DFT results

We ran BLYP on a Ga(Cu) center in a sheet of SnCuO2 (x_Ga = 11.1%) (remark: doubtful) and found that its work function is 4.66 eV.
We ran vdW-DF on the (11-20) surface of GaAlO3 (R3c) (9.8 Å film) and found that its EA is 4.86 eV.
In the lab, RuO2 (P42/mnm) shows a work function of 4.95 eV (uniformly oxidised above 600 C). When the (001) face of rutile-type RuO2 (7.7 Å thin film) is calculated with GGA-PBE, the work function is 4.39 eV.
We ran GGA-PBEsol on the (010) face of WMoSi4 (Cmmm) (3.9 Å thin film) (remark: doubtful: it includes the strain energy of another functional's geometry) and found that its specific surface energy is 2.73 J m⁻².
When HfMo (Cmmm) is calculated with GGA-PBE, the N(E) within ~0.2 eV of E_F is 1.066 states/eV per atom and the average band velocity magnitude at E_F is 5.286 10⁵ m/s.
When a free-standing 2D crystal of In2SeS (Cm) (1-layer) is calculated with PBEsol+D3(BJ), the calculated smallest direct gap is 1.807 eV.
We ran GGA-PBE on the (110) face of CoNiAl2 (Pmm2) (6.5 Å thin film) and found that its mean nearest-neighbor separation is 2.428 Å, its slab thickness between the outermost nuclei is 4.666 Å and its shortest nearest-neighbor distance is 2.366 Å.
When Hf2ZrTiO8 (C222) is calculated with PBEsol+U, the cell volume per atom is 13.4 Å³/atom.
We ran AM05 on a neutral V(As) center in LiBeAs (P4/nmm) (calculated in a cell of 48 atoms) (remark: doubtful) and found that its net magnetic moment of the simulation cell (spin only) is 0.099 Bohr magnetons and its maximum spin magnetic moment on a single atom is 0.017 Bohr magnetons.
When a Ni(Si) center (14-fold site) in TiTaSi4 (F222) (1 out of 24) is calculated with r2SCAN+rVV10 (remark: doubtful: it includes the strain energy of another functional's geometry), the substitution energy E_sub is 0.75 eV.
When Pb substituting for Cd (next to 8 Cd and 2 Sb) in Cd6SnSb (P4/mmm) (4.17% Pb) is calculated with r²SCAN, the unit-cell edge length a is 5.775 Å, the c-axis length is 5.933 Å, the mean dopant–neighbour distance over the 10 closest atoms is 3.286 Å and the relative change in mean atomic volume is 1.396 %.
We ran GGA-PBE on the (010) face of alpha-V2O5 (5.8 Å thin film) (remark: doubtful: it includes the strain energy of another functional's geometry) and found that its specific surface energy is 0.47 J m⁻².
When Ge substituting for P in marcasite-type RuP2 (Pnnm) (25% Ge) is calculated with r²SCAN, the unit-cell edge length a is 5.263 Å, the unit cell dimension b is 5.963 Å, the c-axis length is 2.911 Å, the mean dopant–neighbour distance over the 4 closest atoms is 2.466 Å and the relative change in mean atomic volume is 4.572 %.
We ran HSE on a free-standing 2D crystal of Sb6Se2Te7 (C2/m) (1-layer) and found that its E_vac − E_VBM is 5.36 eV.
We ran GGA-PBE on GaBNP (P3m1) and found that its cell volume per atom is 12.0 Å³/atom.
When Hf2ZrSTe4Se (Cm) is calculated with r2SCAN+rVV10 (remark: doubtful: it includes the strain energy of another functional's geometry), the mixing enthalpy with respect to Cm Hf2ZrSSe5 and Cm Hf2ZrSTe5 is 3.524 meV atom⁻¹.
We ran PBE+D3(BJ) on the (010) face of Al4P3As (Cm) (3.9 Å thin film) and found that its EA is 3.77 eV.
We ran PET-OMAD-S (machine-learned potential) on Sc3Ga2N5 (C2/m) and found that its formation energy from the elements is -1.29 eV/atom.
When orthorhombic Cu2GeSe3 is calculated with r²SCAN, the N(E) within ~0.2 eV of E_F is 0.153 states/eV per atom.
When LaLu5Sc2O12 (Cm) is calculated with mBJ (remark: doubtful), the orientationally averaged effective hole mass (harmonic average) is 2.748 m_e.
We ran Stillinger-Weber (force field) on Cd5HgS3Te2Se (Pm) and found that its cell volume per atom is 28.1 Å³/atom.
We ran PBE+D3(BJ) on Ta substituting for Nb in WNbSe2Te2 (P3m1) (1 in 4) and found that its N(E) within ~0.4 eV of E_F is 0.446 states/eV per atom.
We ran PET-OMat-S (machine-learned potential) on Cr2Te3 (R-3) and found that its elastic stiffness coefficient c44 is 31.74 GPa, its maximum phonon frequency at Γ (simulation cell) is 220.9 cm-1, its ν_H is 0.188, its polycrystalline longitudinal elastic wave velocity v_l is 3.281 km/s, its isotropic aggregate V_S is 2.034 km/s and its Debye temperature derived from elastic moduli is 227.3 K.
In experiments on SiO2 (amorphous), the mean surface energy is 0.26 J/m² (296 K, total surface energy, anhydrous, heat of solution). When the (110) face of stishovite (SiO2) (5.9 Å thin film) is calculated with r²SCAN, the specific surface energy is 1.13 J m⁻².
We ran AM05 on TiVO3 (R3c) (remark: not the ground state; doubtful: the moment doesn't fit the electron count, so bands are partly filled on this k-mesh) and found that its maximum spin magnetic moment on a single atom is 2.043 Bohr magnetons.
When PbSnI4 (R-3m) is calculated with HSE, the calculated width of the largest electronic gap close to E_F is 2.564 eV and the calculated HOMO-LUMO gap is 2.564 eV.
When BaTl2 (P63/mmc) is calculated with PET-OMat-S (machine-learned potential), the cell volume per atom is 36.0 Å³/atom.
We ran SCAN on the (001) surface of W2MoSi6 (C222) (6.6 Å film) and found that its work function is 4.27 eV.
We ran GGA-PBE on Cs12Bi3Sb (Pm-3m) and found that its formation energy from the elements is -0.33 eV/atom.
We ran GGA-PBEsol on the (110) surface of rock-salt ScN (Fm-3m) (9.5 Å film) and found that its EA is 3.05 eV.
We ran HSE06@PBE on a (10-10)-oriented slab of InN (around 12 angstroms thick, outermost indium swapped out for gallium) and found that its calculated smallest direct gap is 0.885 eV.
When the (100) face of t-HfO2 (3.6 Å thin film) is calculated with SevenNet-0 (machine-learned potential), the specific surface energy is 0.89 J m⁻².